Calculated properties

compound; case; method; remark; result
1H-WSe2 monolayer, free-standing, with two side-by-side Se vacancies in the upper Se plane and one Mn atom; -; HSE06+rVV10 on r2SCAN+rVV10 geometries; not checked against measurements; "through-layer migration barrier for an atom landing on the upper face, relative to its landing site 3.59 eV; activation energy for passing through the sheet from below, starting from the landing site 1.46 eV"
F_O in low-density a-InGaZnO4 (5.24 g/cm³); O site with d(O–Ga) = 1.91 Å, d(O–Zn) = 1.95 Å, d(O–In) = 2.17 Å in the defect-free cell; HSE; "a learned potential made the glass; not checked against measurements; one site in one model"; "O vacancy filling energy relative to ½F2 (q = 0 empty, q = +1 filled, EF at the CBM, negative if exothermic) -4.16 eV; O vacancy filling energy relative to ½F2 (q = +2 empty, q = +1 filled, EF at the CBM, negative if exothermic) -5.16 eV"
splitting of SiCl(CH3)3* into co-products SiCl(CH3)2* and CH3* on the (110) face of molybdenum; -; harmonic transition-state theory on rev-vdW-DF2; "this method missed its lab check on barriers; the path may rise further; only an estimate, as no saddle converged; a reactant or product has no intact minimum; further bonds break past the saddle"; "log10 of the forward rate coefficient in s⁻¹ at 200 °C 7.5; log10 of the forward rate coefficient in s⁻¹ at 300 °C 8.2; log10 of the forward rate coefficient in s⁻¹ at 400 °C 8.7; log₁₀ of the surface reaction probability per collision from the gas phase at 300 °C -2.1"
wz-GaN with a cation-site Y concentration of 8.33%; (0001) film, -2% biaxial strain, one Ga44Y4N48 SQS; DFT-LDA; not checked against measurements; "a lattice parameter 3.142 Å; unit-cell parameter c 5.243 Å"